amorphous phase of In-Ga-Zn-O with 3:2:1 cation stoichiometry, In atom (bonded to 5 O and 1 H; to 6 O without the defect; 2.23 Å from the defect) at an O vacancy holding two H (charge +2; as one H on metal and a hydroxyl; the missing O was bonded to 3 In and 1 Ga; nearest metals In at 2.1 Å, In at 2.2 Å, Ga at 2.4 Å, In at 2.4 Å and Ga at 3.7 Å) | HSE06 on r²SCAN geometries (remark: such values missed their lab check, which had only other elements; a learned potential made the glass) | ¹¹⁵In quadrupole coupling C_Q (eQV_zz/h): 204 MHz
reaction 7 AlH3(N(CH3)3)(g) + ZrCl4(g) → ZrAl3(s) + 4 AlH2Cl(g) + 7 N(CH3)3(g) + 13/2 H2(g) | rev-vdW-DF2 (remark: this method missed its lab check, putting depositions too far uphill) | ZPE-uncorrected reaction energy (electronic energies only): 2.93 eV | Gibbs free energy of reaction at 200 °C and 1 bar partial pressure of each gas: -3.55 eV | Gibbs free energy of reaction at 300 °C and 1 bar partial pressure of each gas: -4.78 eV | Gibbs free energy of reaction at 400 °C and 1 bar partial pressure of each gas: -6.01 eV
H interstitial in amorphous In-Si-O (In:Si = 5:1) | DD-PBE0 (remark: a learned potential made the glass; not checked against measurements; some of its traps are shallow in r2SCAN, and may ionise in a larger cell) | std. dev. over samples of the +1/-1 transition energy level, most stable site for each charge: 0.09 eV
4H-carborundum, S_C–O_C complex, 4H polytype, charge +1, spin 1/2, on the hexagonal site of C and the hexagonal site of C, about C1 symmetry, nucleus: Si with 1 O at 1.87 Å, 2 C at 1.88 to 1.89 Å, 1 Si at 2.39 Å and 1 S at 2.48 Å, 3.1 Å from the atom with the most spin | HSE06 (remark: probably depends on the cell's size; sensitive to the k-mesh; rough, as it's sensitive to the k-mesh; the isotropic part lacks core polarization) | ²⁹Si HFC Axx (principal value of smallest magnitude): -27.7 MHz | intermediate-magnitude principal value of the ²⁹Si hyperfine tensor: -29.5 MHz | ²⁹Si HF tensor principal value Aii (largest in magnitude): -44.7 MHz
bare TiN(100) surface, N atom (in C2H6N; bonded to 2 C, and to Ti of the surface) of the adsorbed product of the step Zr(NMe2)4 → Zr(NMe2)3* + NMe2*, adsorbed at an areal density of 0.86/nm² | RPBE ΔSCF on r²SCAN+rVV10 geometries (remark: not checked against measurements; the program warned about the relaxation's electronic state; the product may have lower forms; the hole is probably overscreened in this small cell) | N 1s BE shift (adsorbate-free surface WF added, ref. N bonded to 2 C and Zr in TDMAZ gas): -2.22 eV
α-quartz SiO2 [P3221], F on O's site next to Hf on Si's site, net spin 0 μB at charge +1 and 1 μB at charge 0, in a metastable form at charge 0 | HISS (remark: it has rearranged away from the named sites; one charge is never the lowest (negative U); one vibration describes it poorly; such values missed their lab check) | electron–phonon coupling strength (Huang–Rhys factor) in charge state +1, from the geometry of charge state 0: 84 | effective vibrational energy ħΩ of the charge +1 state along the +1/0 configuration coordinate: 21 meV | electron–phonon coupling strength (Huang–Rhys factor) in charge state 0, from the geometry of charge state +1: 100 | effective vibrational energy ħΩ of the charge 0 state along the +1/0 configuration coordinate: 14 meV | free-to-bound emission linewidth at 0 K (hole capture in charge state 0): 0.49 eV
amorphous phase of In-Ga-Zn-O with 5:1:6 cation stoichiometry, O atom (bonded to 2 In and 2 Zn; 3.96 Å from the defect) at two interstitial H from a split H2 (charge 0; as one H on metal and a hydroxyl; the metals nearest to either H are Zn at 1.7 Å, Zn at 1.8 Å, In at 2.7 Å, Zn at 2.7 Å and Zn at 2.7 Å) | HSE06 on r²SCAN geometries (remark: such values missed their lab check; a learned potential made the glass) | nuclear quadrupole coupling constant C_Q of ¹⁷O: 3.42 MHz
protonolysis reaction Ta(NH2)I4(g) + NH3(g) → Ta(NH2)2I3(g) + HI(g) | ωB97M-V//ωB97X-D3(BJ) | Eckart κ(T) for the highest transition state at T = 100 °C: 1.2 | Eckart κ(T) for the highest transition state at T = 200 °C: 1.1 | Eckart κ(T) for the highest transition state at T = 300 °C: 1.1 | Eckart κ(T) for the highest transition state at T = 400 °C: 1.1
wurtzite AlN containing 16.7 at.% iron relative to total cations, unstressed, one Al40Fe8N48 SQS, +P to −P along the lowest unconstrained path located, 48 f.u. switched | r²SCAN+rVV10 (remark: not checked against measurements; an electronic state is unsure) | polarization switching barrier: 86.9 meV per formula unit
β-Si3N4(0001) surface terminated with 6.0 NH2 and 6.0 NH per nm², band of the symmetric N-H stretch of NH2 bonded to Hf (one mode per cell) at the reacting site before the step N-Hf(NH2)(NMe2)2* + NH3 → N-Hf(NH2)2(NMe2)* + HNMe2 (earlier: Hf(NMe2)4 binds at N-H and loses NMe2 as HNMe2, then NH3 replaces the grafted group's NMe2 with NH2, releasing HNMe2), simulation cell of 1.5 nm² | rev-vdW-DF2 | average bond length for the stretching mode: 1.023 Å
Si–O bond cleavage by aqueous H2F3⁻ in the low-k organosilicate cluster model Si(CH3)2(OH)-OSiH3, associative pathway, 3 additional explicit waters, etchant concentration 1 mol/L | ωB97M-V/SMD//B3LYP-D4 (remark: this method missed its lab check) | electronic complexation energy (reactant complex minus separated reactants): -34.9 kJ mol⁻¹ | ΔE‡_el (separated reactants → TS1, Si-F bond formation): 6.9 kJ mol⁻¹ | electronic energy of the adduct intermediate relative to the separated reactants: -5.3 kJ mol⁻¹ | relative electronic energy of transition state 2 (Si-O scission and H transfer, separated reactants as zero): 18.8 kJ mol⁻¹ | ΔE_elec of the product complex vs. separated reactants: -44.1 kJ mol⁻¹
amorphous In-Ga-Zn oxide (In:Ga:Zn = 1:4:1), Ga atom (bonded to 5 O; 3.49 Å from the defect) at an O vacancy holding two H (charge +2; as one H on metal and a hydroxyl; the missing O was bonded to 3 Ga and 1 Zn; nearest metals Ga at 1.8 Å, Ga at 2.0 Å, Ga at 2.4 Å, Zn at 2.7 Å and Ga at 3.5 Å) | r²SCAN (remark: not checked against measurements; a learned potential made the glass; without the cell's charged background, about 0.2 eV higher per unit of positive charge; with the core hole its sign may differ) | initial-state Ga 1s core-level binding energy shift relative to the Ga average in the defect-free film: -0.20 eV | ΔEB(Ga 1s, initial state) with respect to the same site in the defect-free cell: 0.06 eV
amorphous phase of In-Ga-Zn-O with 10:1:1 cation stoichiometry, O atom (neighbours In at 2.16 Å (which has 5 O), In at 2.30 Å (6 O), In at 2.30 Å (4 O), In at 2.40 Å (5 O), In at 2.48 Å (5 O); 2.68 Å from the defect) at an O vacancy holding one H (charge 0; as H on metal; the missing O was bonded to 2 In and 1 Ga; nearest metals Ga at 2.1 Å, In at 2.4 Å, In at 2.8 Å, In at 3.2 Å and In at 3.5 Å) | r²SCAN (remark: not checked against measurements; a learned potential made the glass; it may ionize in a larger cell; this form is never the stable one in HSE06) | isotropic component of the ¹⁷O hyperfine tensor: -52.4 MHz | smallest-magnitude ¹⁷O A-tensor principal component: -44.2 MHz | oxygen-17 principal hyperfine parameter A of intermediate magnitude: -44.5 MHz | oxygen-17 principal hyperfine parameter A of largest magnitude: -68.4 MHz
cubic La2O3 [Ia-3], interstitial Pt | DD-RSH-CAM (remark: a lower state may be missing; spin-orbit coupling matters here, and is left out; less sure for a partly filled d or f shell; r2SCAN misplaces the host's 4f levels; an unsure finite-size correction; the carriers may be the host's own; a charge may not be stable; the host's gap may be too wide; this method missed its lab check) | E(+5/+4) - E_VBM: 0.30 eV | E_CBM - E(+5/+4): 5.91 eV
reaction Cu(hfac)(cod)(g) + 2/3 [AlH(CH3)2]3(g) → CuAl(s) + Al(hfac)(CH3)2(g) + cod(g) + 2 CH4(g), cod: 1,5-cyclooctadiene, hfac: hexafluoroacetylacetonate | rev-vdW-DF2 (remark: this method missed its lab check, putting depositions too far uphill) | ZPE-uncorrected reaction energy (electronic energies only): -2.89 eV | Gibbs free energy of reaction at 200 °C and 1 bar partial pressure of each gas: -4.17 eV | Gibbs free energy of reaction at 300 °C and 1 bar partial pressure of each gas: -4.45 eV | Gibbs free energy of reaction at 400 °C and 1 bar partial pressure of each gas: -4.72 eV
clean Mo(110), band of the skeletal bend at N bonded to two C and two Mo (mixed with the rock of CH3 bonded to N; the higher in wavenumber of 2 such; one mode per cell) at the reacting site after the step SiMe3(NMe2) → SiMe3* + NMe2*, simulation cell of 1.1 nm² | r²SCAN+rVV10 (remark: such values missed their lab check in r2SCAN+rVV10; the product may have lower forms) | ν̃_harm: 514 1/cm | harmonic band position after H → D exchange: 438 1/cm
bixbyite yttrium(III) oxide, point defect Sb_Y, Y site with 6 O ligands, mean bond length 2.28 Å, net spin moment 1 μB when the charge is +1 and 0 μB when it is 0 | HSE06 + one-dimensional multiphonon theory (remark: one charge is never the lowest (negative U); other routes probably dominate; such values missed their lab check badly, and real capture can be far faster) | direct NMP electron capture cross section, 300 K, charge state +1: 4e-18 cm² | direct NMP electron capture cross section, 150 K, charge state +1: 6.8e-19 cm² | direct NMP electron capture cross section, 450 K, charge state +1: 2.7e-17 cm² | nonradiative electron capture coefficient at room temperature, direct multiphonon emission, for a center initially in charge state +1: 6.5e-11 cm³/s | local Arrhenius activation energy of the electron-capture cross-section σn at about 300 K, trap charge +1 before capture: 0.11 eV
reactant complex (RC) of the protolysis RhH2Cl(g) + H2(g) → RhH3(g) + HCl(g), S = 0 | ωB97X-D3(BJ) | molar entropy at 298 K and 1 bar referenced to the isolated reactants: -112.7 J/(mol K) | r_Rh–H (extra reactant–reactant bond): 1.67 Å | Mayer bond order of the extra rhodium–hydrogen bond connecting the two reactant fragments: 0.42 | total Hirshfeld charge of the reactant 1 fragment: -0.05 e
cubic diamond (carbon), V_C–Mg_C complex, μ_tot(q = +1) = 1 μB, μ_tot(q = 0) = 0 μB | HSE06 + one-dimensional multiphonon theory (remark: the spin is unsure; may be a broken-symmetry spin state; from an extrapolated curve; such values missed their lab check badly, and real capture can be far faster) | hole capture cross-section σp at room temperature via direct multiphonon emission, defect charge q = 0 before capture: 1.7e-16 cm² | hole capture cross-section σp at 150 K via direct multiphonon emission, defect charge q = 0 before capture: 2.3e-16 cm² | hole capture cross-section σp at 450 K via direct multiphonon emission, defect charge q = 0 before capture: 1.5e-16 cm² | hole capture coefficient Cp at room temperature by direct multiphonon capture, initial charge state 0: 2.5e-09 cm³/s | activation energy of the hole capture cross section near 300 K for charge state 0: -0.01 eV
gallium(III) antimonide [F-43m], Sb primary knock-on atom (PKA), primary knock-on atom with 4 bonds to Ga, initial kinetic energy 17.2 eV, directed along [-0.08 -1 -0.75], 33° from head-on with a bonded neighbor, aimed 0.7 Å wide of the Sb atom 4.3 Å ahead, one 144-atom simulation at 0 K | r²SCAN molecular dynamics | kinetic energy of the primary knock-on atom at 7.33 fs: 16.47 eV | kinetic energy of the primary knock-on atom at 11.77 fs: 15.25 eV | kinetic energy of the primary knock-on atom at 16.41 fs: 13.42 eV | kinetic energy of the primary knock-on atom at 24.06 fs: 10.28 eV | kinetic energy of the primary knock-on atom at 35.81 fs: 8.14 eV | kinetic energy of the primary knock-on atom at 51.71 fs: 5.92 eV
amorphous-phase InGaZnO4, H atom (neighbours In at 1.79 Å (which has 4 O), In at 2.30 Å (4 O); nearest O at 2.61 and 2.76 Å) at an O vacancy with one H 2.3 Å away (charge -1; as H on metal; the missing O was bonded to 3 In and 1 Ga; the metals nearest to the vacant site are In at 1.9 Å, In at 1.9 Å, Ga at 2.1 Å, In at 2.6 Å and Ga at 3.6 Å) | r²SCAN (remark: such values missed their lab check, which had only other elements; a learned potential made the glass; it may ionize in a larger cell; metals trap two of the electrons, and in HSE06 such forms are almost never as stable as charge +1) | quadrupolar coupling C_Q(²H): 0.050 MHz | quadrupolar asymmetry: 0.21
inward migration of N at the ZrSi2(021) surface with Si termination, a, b, c with c < a < b, 9.8 atoms of N per nm² adsorbed (6 per cell), weakest-bound atom's move from its most favourable surface site to its most favourable site at most 2.58 Å below the surface, the others remaining on the surface | rev-vdW-DF2 + harmonic transition-state theory (remark: not checked against measurements; the layer reconstructs the surface, and other reconstructions may be lower) | common logarithm of the first-order rate constant (s⁻¹) at 200 °C: 8.2 | common logarithm of the first-order rate constant (s⁻¹) at 300 °C: 9.0 | common logarithm of the first-order rate constant (s⁻¹) at 400 °C: 9.6
the aqueous cleavage of the Si-N bond of SiF3-N(SiH3)2 (a cluster model of silicon nitride) by H3PO4, 4 further explicit waters, etchant at 1 mol/L, associative path | LC-ωPBE-D3(BJ)/SMD//B3LYP-D4 (remark: this method missed its lab check; ωB97M-V's Si-N barriers are far below those from measured etch rates) | largest free energy barrier at 25 °C measured from the reactants or any preceding minimum: 30.0 kJ mol⁻¹ | lg(k/s⁻¹) per bond from Eyring theory at 25 °C and c(etchant) = 1 mol/L: 7.5
amorphous Ga-Zn oxide (Ga:Zn = 2:1), Zn atom (bonded to 4 O; 3.98 Å from the defect) at an O vacancy holding two H (charge 0; as two H on metals; the missing O was bonded to 2 Ga and 1 Zn; nearest metals Ga at 1.7 Å, Zn at 1.8 Å, Ga at 2.1 Å, Ga at 3.0 Å and Ga at 3.3 Å) | HSE06 on r²SCAN geometries (remark: such values missed their lab check; a learned potential made the glass) | C_Q(⁶⁷Zn): 31.5 MHz